ωB97X-D3(BJ) run on gaseous Rh(acac)(CO), name: (acetylacetonato)(carbonyl)rhodium finished: Hirshfeld partial charge on rhodium = 0.26 e, Hirshfeld partial charge on the acetylacetonate (acac) group = -0.19 e, net Hirshfeld charge on coordinated CO = -0.07 e
ωB97X-D3(BJ) run on gaseous Rh(NH2)3⁻, doublet, anion of: triamidorhodium finished: Hirshfeld partial charge on rhodium = 0.13 e, minimum q_Hirshfeld among the NH₂ ligands = -0.39 e, highest Hirshfeld charge on an NH2 ligand = -0.35 e, Hirshfeld ρ_s(Rh) = 0.76, lowest Hirshfeld group spin population among the amido ligands = 0.07, max Hirshfeld ρ_spin (one NH2 ligand) = 0.09
ωB97X-D3(BJ) run on gaseous RhF3⁺, doublet, cation of: rhodium trifluoride (remark: a ground state's spin is unsure) finished: Hirshfeld partial charge on rhodium = 1.20 e, Hirshfeld charge on each F atom = -0.07 e, Hirshfeld ρ_s(Rh) = 0.93, Hirshfeld N_α − N_β for each F atom = 0.02
ωB97X-D3(BJ) run on gaseous RhH(CO), name: carbonylhydridorhodium finished: Hirshfeld partial charge on rhodium = 0.18 e, Hirshfeld partial charge on hydrogen = -0.07 e, net Hirshfeld charge on coordinated CO = -0.11 e
ωB97X-D3(BJ) run on gaseous RhCl2(NH2)⁻, doublet, anion of: amidodichlororhodium finished: Hirshfeld partial charge on rhodium = 0.19 e, Hirshfeld charge on each Cl atom = -0.50 e, net Hirshfeld charge on the amido (NH2) group = -0.20 e, Hirshfeld ρ_s(Rh) = 0.82, Hirshfeld N_α − N_β for each Cl atom = 0.00, Hirshfeld spin population on the NH2 ligand = 0.17
ωB97X-D3(BJ) run on gaseous RhH(PF3)4⁻, doublet, anion of: hydridotetrakis(trifluorophosphine)rhodium finished: Hirshfeld partial charge on rhodium = -0.08 e, Hirshfeld partial charge on hydrogen = -0.11 e, least positive Hirshfeld charge on one trifluorophosphine ligand = -0.28 e, most positive Hirshfeld charge on one trifluorophosphine ligand = -0.17 e, Hirshfeld ρ_s(Rh) = 0.32, Hirshfeld ρ_s(H) = 0.08
ωB97X-D3(BJ) run on gaseous RhFCl2⁻, quartet, anion of: dichlorofluororhodium (remark: a ground state's spin is unsure) finished: Hirshfeld partial charge on rhodium = 0.39 e, Hirshfeld partial charge on fluorine = -0.45 e, Hirshfeld charge on each Cl atom = -0.47 e, Hirshfeld ρ_s(Rh) = 2.45, Hirshfeld ρ_s(F) = 0.18, Hirshfeld N_α − N_β for each Cl atom = 0.18
ωB97X-D3(BJ) run on gaseous Rh(CO)4, name: tetracarbonylrhodium finished: Hirshfeld partial charge on rhodium = 0.17 e, Hirshfeld charge on each CO ligand = -0.04 e, Hirshfeld ρ_s(Rh) = 0.42, Hirshfeld spin population on each CO ligand = 0.15
ωB97X-D3(BJ) run on gaseous RhCp(SMe2)⁻, doublet, anion of: (cyclopentadienyl)(dimethyl sulfide)rhodium finished: Hirshfeld partial charge on rhodium = -0.08 e, Cp ligand charge (Hirshfeld) = -0.70 e, Hirshfeld charge on the dimethyl sulfide ligand = -0.22 e, Hirshfeld ρ_s(Rh) = 0.80, Hirshfeld spin population ρ_s(Cp) = 0.13, Hirshfeld spin population on the dimethyl sulfide ligand = 0.08
ωB97X-D3(BJ) run on gaseous RhCp(CO)(NCMe)⁻, doublet, rearranged, anion of: (acetonitrile)(carbonyl)(cyclopentadienyl)rhodium finished: Hirshfeld partial charge on rhodium = 0.21 e, Hirshfeld ρ_s(Rh) = 0.24
ωB97X-D3(BJ) run on gaseous RhCp(C2Me2)⁻, doublet, anion of: (2-butyne)(cyclopentadienyl)rhodium finished: Hirshfeld partial charge on rhodium = 0.16 e, Cp ligand charge (Hirshfeld) = -0.62 e, Hirshfeld charge on the 2-butyne ligand = -0.54 e, Hirshfeld ρ_s(Rh) = 0.75, Hirshfeld spin population ρ_s(Cp) = 0.14, Hirshfeld spin population on the 2-butyne ligand = 0.1
ωB97X-D3(BJ) run on gaseous Rh(Me-amd)2, name: bis(N,N'-dimethylacetamidinato)rhodium finished: Hirshfeld partial charge on rhodium = 0.33 e, Hirshfeld charge on each N,N'-dimethylacetamidinato ligand = -0.16 e, Hirshfeld ρ_s(Rh) = 0.82, Hirshfeld spin population on each N,N'-dimethylacetamidinato ligand = 0.09